DFT results

| formula | symmetry | system | theory | remark | W$_{sep}$(with Fe) − W$_{sep}$(pure) per Fe atom for rigid cleavage [eV] | critical cleavage stress σ$_c$ for rigid separation, estimated at the PBEsol peak-stress opening [GPa] | peak traction change Δσ$_{max}$/σ$_{max}$,0 relative to the pure crystal (estimated at the PBEsol peak opening) [%] |
|---|---|---|---|---|---|---|---|
| hexagonal Co (cobalt metal) | #194 | cleavage along a (0001) plane doped with Fe at Co sites, iron sheet concentration 4.78/nm², equivalent to 1 in every 4 primitive planar cells, neutral supercell, split at an interlayer distance of 1.98 Å | r2SCAN on rescaled PBEsol geometries | not checked against measurements | -0.01 | 34.7 | 0.0 |